At the HISS level, Ag₅Mg₄PdPt₂ in Cm, No. 8 (remark: doubtful: it includes the strain energy of another functional's geometry) shows an energy of mixing from Mg2PtPd3 and Mg2PtAg3 in the Cmmm structure of -7.516 meV/atom.